Computed values

Formula  Case  Theory  Remark  Segregation energy at the most favourable site relative to the corresponding bulk Al₃Sc site, negative if bound [eV]
Si substituting for Al at the Σ5 (210)[001] symmetric tilt grain boundary in L12 Al₃Sc  0.89 solute atoms per nm²  PBEsol  not checked against measurements  -0.46